Simulation summary

Task: estimate the RPBE//rev-vdW-DF2 result for the reaction H2* → 2 H* on Al-terminated γ-TiAl(110) precovered with 11.0 Cl per nm² (1.37 nm² cell) (remark: the layer has a lower arrangement that the search missed; the barrier may be too high, as the path starts above the reactants' lowest state; the surface itself rearranges; counts from the reactant's rearranged layer; the top may be too high, as its layer is in a higher form than the reactant's; may include a further rebuilding of the surface; the layer is metastable; the saddle is mainly another motion than the bond's breaking; it binds differently on the clean surface).
Answer: change in transition-state energy from the clean surface, with both energies relative to the gas 0.88 eV

Q: What does DFT-r2SCAN give for substitutional As on a Si site at the tetragonal MoSi2(110)/bcc Ta(110) coincidence interface (most stable site, one solute atom per 1.06 nm², matched at 3:7 surface cells, rotated by 24.7°, Ta strained by 1.4% and -3.1%) (remark: an idealized interface, with no sites tried inside the Ta)?
A: The smallest As-Si spacing around the As solute is 2.53 Å, the smallest As-Mo spacing around the As solute is 2.58 Å, the smallest As-Ta spacing around the As solute is 2.64 Å, the atoms-in-molecules (AIM) charge of the As solute atom is -0.76 e and the V_Vor(As solute) is 14.2 Å^3.

Task: estimate the r2SCAN on HSE06 geometries result for the Zn_Sn–Nb_Sn pair in rutile stannic oxide (charge 0, spin 1/2, about Cs symmetry, nucleus: Sn with 6 O at 2.01 to 2.08 Å, 4.7 Å from the atom with the most spin).
Answer: atomic spin population (Voronoi partitioning) -0.001 electrons

Q: What does DFT-r2SCAN give for interstitial O in amorphous In-Ga-Zn oxide (In:Ga:Zn = 3:1:1) (at a site where it rests at charge 0 as a peroxide ion, with O bonded to Zn at 1.97 Å, Ga at 2.04 Å, and O bonded to In at 2.09 Å, In at 2.19 Å) (remark: a learned potential made the glass; not checked against measurements, and a related check on crystals missed; the RPA puts such levels lower in energy; one site in one model; includes a lasting rearrangement of the glass)?
A: The E_CBM - E(2−/0) is 0.41 eV.

Q: What does harmonic transition-state theory on optB88-vdW//rev-vdW-DF2 give for SiHCl3(ads) → SiHCl2(ads) + Cl(ads) on Mo3Si(110) (Si termination, F precoverage 14.8 nm⁻²) (1.35 nm² cell) (remark: the same calculation in rev-vdW-DF2 missed its lab check on clean surfaces' barriers; the layer has a lower arrangement that the search missed; the barrier may be too high, as the path starts above the reactants' lowest state; the surface itself rearranges; counts from the reactant's rearranged layer; the top may be too high, as its layer is in a higher form than the reactant's; may include a further rebuilding of the surface; a lower path may have been missed)?
A: The log10(sr) at 300 °C, with sr the reactive sticking coefficient without blocking by the layer is -33.5.

Q: What does r2SCAN+rVV10 give for planar-constrained hexagonal h-Al0.75Sc0.25N doped with Zr on 6.25% of cation sites and charge-balanced by 2.08% cation vacancies (clamped to the wurtzite phase's (0001) plane at 0% biaxial strain, one quasi-random Al32Sc12Zr3N48 cell) (remark: not checked against measurements)?
A: The cell length a is 3.276 Å and the lattice parameter c is 4.507 Å.

Task: estimate the r2SCAN+rVV10 result for an O vacancy with 2 N in place of 2 O beside it near the interface of amorphous Al2O3 on monolayer MoS2 (1.5 Å into the amorphous Al2O3 from interface 1) (remark: one site in one model; includes a wider rearrangement of the stack; the same calculation in HSE06 missed its lab check).
Answer: Et − EV (+1/0, ML MoS2) 1.11 eV

Q: What does DFT-r2SCAN give for an O atom (bonded to 2 Ga and 1 Zn at 1.79 to 2.12 Å) in amorphous Ga-Zn oxide (Ga:Zn = 1:5) (defect-free, quenched sample 5) (remark: such values missed their lab check; a learned potential made the glass)?
A: The ¹⁷O C_Q is 5.21 MHz and the ηQ is 0.54.

Q: What does r2SCAN (VASP) give for As solute atom at an B lattice site, coherent TB on (111), in boron arsenide (BAs) (space group F-43m) (a rotation twin, charge 0)?
A: The relaxation volume far from the fault is 18.2 Å^3.

Task: estimate the r2SCAN with HSE06 band edges result for interstitial C in MgZnO2 (space group Pmc21) (an ordered alloy) (remark: a lower state may be missing; a further charge may be stable).
Answer: minimum stable charge state 0.00 e

Task: estimate the RPBE//rev-vdW-DF2 result for formation of cyclo[CH2CH2CH2CH2CH2CH]* and H* from cyclo[CH2CH2CH2CH2CH2CH2]* on the RuAl(110) facet with Al/Ru termination.
Answer: ETS − E(gas-phase reactant) 1.14 eV

Task: estimate the RPBE on r2SCAN+rVV10 geometries result for a single Zr atom on free-standing monolayer 1H-MoS2 doped with O at both S sites of one column (remark: not checked against measurements; assumes that the spin changes freely).
Answer: cross-layer diffusion barrier starting at the landing site 2.86 eV

Q: What does LAK on r2SCAN geometries give for an O atom (bonded to 3 Ga; 2.72 Å from the defect) at interstitial H (charge -1; as H on metal; nearest metals Ga at 1.5 Å, Ga at 2.5 Å, Ga at 3.0 Å, Ga at 3.1 Å and Ga at 3.3 Å) in amorphous In-Ga oxide (In:Ga = 1:2) (remark: such values missed their lab check; a learned potential made the glass; usually not the lowest form at this charge)?
A: The ¹⁷O C_Q is 5.39 MHz.

Task: estimate the RPBE result for fcc Cu with interstitial H at its Σ5 (210)[001] symmetric tilt grain boundary (one H atom per 0.14 nm² of boundary, pulled along its normal at 0 K with the lateral lattice held, 30-site bicrystal 3.6 Å across at its narrowest with boundaries 12 Å apart, strain counted from the clean bicrystal's length, tension positive).
Answer: normal traction at 14.25% strain 8.4 GPa, normal traction at 18% strain 8.7 GPa, normal traction at 21% strain 9.8 GPa and normal traction at 24% strain 10.6 GPa

Task: estimate the DFT-r2SCAN result for S on O's site next to a vacancy of Ga in β-Ga2O3 (space group C2/m) (on the Ga site with 4 O neighbours at a mean 1.84 Å and the O site with 3 Ga neighbours at a mean 1.91 Å, net spin 0 μB at charge -1 and 1 μB at charge -2, in a metastable form at charge -1) (remark: the same atoms are lower as another defect; a lower electronic state was found; one charge is never the lowest (negative U); such values missed their lab check).
Answer: lattice relaxation energy in charge state -1, starting from the relaxed structure of charge state -2 1.43 eV

Q: What does PW6B95-D3(BJ)//ωB97X-D3(BJ) give for the gas-phase oxidative addition of H2O to Pt(CH3)2(CO)2 to form PtH(CH3)2(OH)(CO)2 (remark: the same calculation in ωB97M-V missed its lab check on activation energies)?
A: The ΔH‡ (298 K, singlet path, vs. separated reactants) is 289.5 kJ/mol.

Task: estimate the HSE06 ΔSCF on r2SCAN+rVV10 geometries result for a Si atom (in H2IO3Si; bonded to H, O and I, and to O of the surface) of the adsorbed product of the step O-SiH2I* + O3 → O-SiHI(OOOH)* (earlier: SiH2I2 binds at O-H and loses I as HI) on SiO2(101) (α-cristobalite, single SiOH: 4.9 nm⁻²) (coverage 0.61 per nm²) (remark: not checked against measurements; the product may have lower forms).
Answer: Si 2p3/2 core-level shift relative to Si bonded to 2 H and 2 I in gas-phase SiH2I2 0.43 eV

Task: estimate the DFT-HSE06 result for the HfSiO4/Si(001) interface with As substituting the Si of a dangling bond backed by two Si and one O (0.6 Å into the Si from interface 2, the lower (001) face of Si against HfSiO4) (remark: one site in one model; shallow levels aren't counted).
Answer: Fermi-level-independent charge state within the band gap of Si 0.00 e

Task: estimate the DFT-r2SCAN result for V_O defect in amorphous In-Ga-Zn oxide, In/Ga/Zn = 10/1/1 (mean over sites) (remark: a learned potential made the glass; not checked against measurements; the RPA puts such levels lower in energy; leaves out sites that trap nothing, so probably too deep for the whole film; some of its traps are shallow in r2SCAN, and may ionise in a larger cell).
Answer: E_CBM - E(0/2+) -0.75 eV

Q: What does DFT-r2SCAN give for the 12 O atoms (those within 4 Å of the defect) at an O vacancy (charge +2; the missing O was bonded to 1 In and 3 Zn; nearest metals Zn at 1.9 Å, Zn at 2.1 Å, In at 2.5 Å, Zn at 2.6 Å and Zn at 3.1 Å) in amorphous oxide with a metal composition of In:Ga:Zn = 2:1:3 (remark: not checked against measurements; a learned potential made the glass; without the cell's charged background, about 0.2 eV higher per unit of positive charge)?
A: The mean initial-state ΔEB(O 1s) relative to the same atoms with no defect is 0.05 eV.

Q: What does HISS give for Ga on Al's site next to a vacancy of N in wurtzite AlN (space group P63mc) (net spin 1 μB at charge +2 and 0 μB at charge +1)?
A: The configuration-coordinate difference ΔQ between the q = +2 and q = +1 equilibrium geometries is 3.14 amu^½ Å and the peak atomic displacement for the +2/+1 charge-state pair is 0.39 Å.

Q: What does DFT-HSE06 give for a •N≡Ga3 dangling bond with an added F, near the interface of Al2O3 on Al0.25Ga0.75N(0001) (1.2 Å into the Al0.25Ga0.75N from interface 2, the N face, (000-1), of Al0.25Ga0.75N against Al2O3) (remark: one site in one model; the passivant doesn't stay bonded at the defect; the defect moves or rebonds away from this site; its depth differs with its charge; this method missed its lab check)?
A: The 14N isotropic hyperfine interaction at the main spin-bearing atom, charge state -1 is 34.7 MHz.

Q: What does DFT-PBEsol give for the band of the O-H stretch of weakly hydrogen-bonded OH bonded to Ga and In (one mode per cell) at the reacting site after the step O-Si(SiCl3)Cl2* + H2O → O-Si(SiCl3)Cl(OH)* + HCl (earlier: Si2Cl6 binds at O-H and loses Cl as HCl; SiCl3 = trichlorosilyl) on amorphous InGaZnO4 with 6.9 OH per nm² (1.2 nm² cell) (remark: such values missed their lab check in r2SCAN+rVV10; one small patch, and a learned potential made the glass; another conformer than in r2SCAN+rVV10; the product may have lower forms)?
A: The band position (harmonic approximation) is 3472 1/cm.

Q: What does HSE06 + one-dimensional multiphonon theory give for the O_i–Al_Si pair in diamond cubic silicon (space group Fd-3m) (net spin 1 μB at charge 0 and 0 μB at charge -1) (remark: one charge is never the lowest (negative U); from an extrapolated curve; other routes probably dominate; such values missed their lab check badly, and real capture can be far faster)?
A: The direct NMP electron capture cross section, 300 K, charge state 0 is 4.8e-20 cm², the direct NMP electron capture cross section, 150 K, charge state 0 is 4.5e-22 cm², the direct NMP electron capture cross section, 450 K, charge state 0 is 8.6e-19 cm², the direct multiphonon rate coefficient for electron capture at room temperature into the defect with initial charge q = 0 is 9.9e-13 cm³/s and the thermal activation energy of σn near 300 K, electron capture at q = 0 is 0.19 eV.

Q: What does r2SCAN+rVV10 give for the reaction O-H* + Si2Cl6 → O-Si(SiCl3)Cl2* + HCl (first ligand exchange; SiCl3 = trichlorosilyl) on wurtzite ZnO(10-10) with a hydroxylated surface: terminal OH 3.0 nm⁻², bridging OH 3.0 nm⁻², H2O 3.0 nm⁻² (1.34 nm² cell) (remark: this method missed its lab check on barriers; a barrierless path may exist; a lower path may exist; a more strongly bound state lies off this path)?
A: The activation energy with respect to the adsorbed reactant is 0.39 eV.

Q: What does ωB97M-V with measured sublimation enthalpies and rev-vdW-DF2's formation energy of the solid give for the reaction Ni(iPr-dad)2(g) + 1/3 Si3H8(g) → NiSi(s) + 2 iPr-dad(g) + 4/3 H2(g) (iPr-dad: 1,4-diisopropyl-1,4-diazabutadiene) (remark: this method missed its lab check)?
A: The ΔH_298K for the reaction is -1.15 eV.

Q: What does r2SCAN on HSE06 geometries give for F on O's site next to P on Si's site in Si2N2O (space group Cmc21) (charge -1, spin 1/2, about C1 symmetry, nucleus: Si with 1 O at 1.64 Å and 3 N at 1.66 to 1.76 Å, 3.42 Å from the atom with the most spin, mean of 2 alike) (remark: this charge is never the stable one; the isotropic part lacks core polarization)?
A: The isotropic hyperfine constant a(²⁹Si) is -31.6 MHz and the A_dip(²⁹Si) (A∥ = A_iso + 2A_dip) is -3.00 MHz.

Task: estimate the DFT-PBEsol result for polar orthorhombic (space group No. 29) ZrO2 co-substituted with La (6.25% of cation sites) and Sc (6.25% of cation sites) plus compensating O-site vacancies (3.12% of O sites) (stress-free, one quasi-random Zr28La2Sc2O62 cell, single domain, axis 1 the long one and 3 along the polarization as counted from fluorite) (remark: not checked against measurements; a more distorted form of the stress-free polar phase is lower).
Answer: stiffness coefficient C11 322 GPa, stiffness coefficient C22 339 GPa, stiffness coefficient C33 346 GPa, stiffness coefficient C23 123 GPa, stiffness coefficient C13 112 GPa and stiffness coefficient C12 134 GPa

Q: What does BEEF-vdW on rev-vdW-DF2 geometries give for an ordered monolayer of the phosphonic acid C4H11O3P (R-PO(OH)2 → RPO3H* + ½ H2, R = butyl) on (0001) face of bare titanium (4.49 molecules per nm², 1 per cell) (remark: not checked against measurements; r2SCAN+rVV10's magnetism here may be an artefact)?
A: The work function of the bare surface is 4.53 eV.

Q: What does PBE0-D3(BJ)//ωB97X-D3(BJ) give for the gas-phase protolysis MgCp2 + HCOOH → Mg(HCOO)Cp + CpH?
A: The H(products) − H(reactants) at 298 K is -57.5 kJ/mol.

Task: estimate the rev-vdW-DF2 result for bond scission in HCOOH* to give HCO* and OH* on Mo(110) with a pre-existing PF3 adlayer of density 3.6 nm⁻² (1.12 nm² cell) (remark: not checked against measurements).
Answer: ΔrE for separately adsorbed species -1.53 eV

Task: estimate the DFT-HSE06 result for vacant O site near the boundary between non-crystalline La2O3 and non-crystalline SiO2 (4.6 Å into the amorphous SiO2 from interface 2, at a site bonded to 2 Si) (remark: one site in one model; the defect moves or rebonds away from this site; not converged with the cell's size; an unsure charge correction; this method missed its lab check; includes rebonding).
Answer: configuration-coordinate difference ΔQ between the +2 and 0 charge states 48.6 amu^½ Å